Calculated properties

Calculations on trigonal TaMo2S2Se4 (P3m1, trigonal) with vdW-DF3-opt1 yield a volume of 19.6 Å³ per atom. With PBEsol+D3, we obtain for Al2InP3 (P3m1) a volume of 21.9 Å³ per atom. Calculations on monoclinic Fe3Ni5 (P2/m, monoclinic) with r2SCAN yield a volume of 11.0 Å³ per atom. With optB88-vdW, we obtain for double perovskite Ba2CdWO6 a volume of 15.0 Å³ per atom. With r2SCAN, we obtain for Cu2ZnCl4 (P-42m) a volume of 21.5 Å³ per atom. Calculations on Mn2Al3In (Fmmm) with HSE06 (remark: doubtful) yield a volume of 19.4 Å³ per atom. Calculations on orthorhombic Ca2CdS3 (Immm, orthorhombic) with r²SCAN+D3(BJ)-ATM yield a volume of 23.1 Å³ per atom. With r2SCAN, we obtain for SnPbSe4O12 (P-1) a volume of 15.6 Å³ per atom. Calculations on monoclinic NiCuAg3 (Cm, monoclinic) (pressurized to 8 GPa) with MACE-MPA-0 (machine-learned potential) yield a volume of 14.5 Å³ per atom. With MS0, we obtain for Pt2ZnGa2 (P-3m1) a volume of 15.8 Å³ per atom. With PBEsol, we obtain for trigonal Pt2AgGa2 (P-3m1, trigonal) a volume of 16.9 Å³ per atom. With r²SCAN+D3(BJ), we obtain for orthorhombic SrHN (Cmcm, orthorhombic) a volume of 14.7 Å³ per atom.